DFT results

At the r2SCAN + T-matrix and Boltzmann transport level, chromium substituting for zinc in indium gallium zinc oxide (No. 160) (ordered model, q = +2, spin moment 2 μB, without phonon-carrier scattering, n_def = 1×10²⁰ cm⁻³) (remark: this method missed its lab check on dopants that give free carriers; the defect's scattering is probably a little low; leaves out scattering by the defect's spin or reorientation; the real, disordered material conducts heat much less well) shows a mean phonon-defect scattering rate from the force-constant change alone (0.5 THz) of 0.022 ns⁻¹, a mean phonon-defect scattering rate from the force-constant change alone (1 THz) of 0.38 ns⁻¹, a mean phonon-defect scattering rate from the force-constant change alone (1.5 THz) of 2.6 ns⁻¹, a mean phonon-defect scattering rate from the force-constant change alone (2 THz) of 18 ns⁻¹, a mean phonon-defect scattering rate from the force-constant change alone (3 THz) of 47 ns⁻¹ and a mean phonon-defect scattering rate from the force-constant change alone (4 THz) of 58 ns⁻¹.